Calculated properties

Formula & Symmetry & Functional & Result \\
\hline
Ti$_{3}$Ni$_{7}$As$_{4}$ & C2/m & DFT-r2SCAN & plasma frequency 2.03 eV; rms Fermi velocity 1.86 ×10⁵ m/s; resistivity times mean free path 24.0 ×10⁻¹⁶ Ω m²; lowest plasma frequency 1.80 eV; highest plasma frequency 2.27 eV; resistivity times mean free path along best axis 19.8 ×10⁻¹⁶ Ω m² \\
La$_{4}$Al$_{3}$Sn & Pmm2 & DFT-r2SCAN & electrons per atom (filled shells, La 5d) 2.1; band centre from the Fermi level (filled shells, La 5d) -1.30 eV; electrons per atom (filled shells, La 4f) 0.1; band centre from the Fermi level (filled shells, La 4f) -1.00 eV; electrons per atom (filled shells, Al 3p) 2.2; band centre from the Fermi level (filled shells, Al 3p) -1.42 eV \\
Sr$_{6}$Sn$_{2}$O & P2$_{1}$/c & DFT-r2SCAN & electrons per atom (filled shells, Sn 5s) 1.7; band centre from the valence band top (filled shells, Sn 5s) -6.75 eV; electrons per atom (filled shells, Sn 5p) 4.4; band centre from the valence band top (filled shells, Sn 5p) -1.36 eV; electrons per atom (filled shells, O 2p) 5.4; band centre from the valence band top (filled shells, O 2p) -4.59 eV \\
La2Rh3Al5 & Ibam & DFT-r2SCAN & mean Bader basin volume (La) 21.6 Å³; mean Bader basin volume (Rh) 29.9 Å³; mean Bader basin volume (Al) 11.7 Å³ \\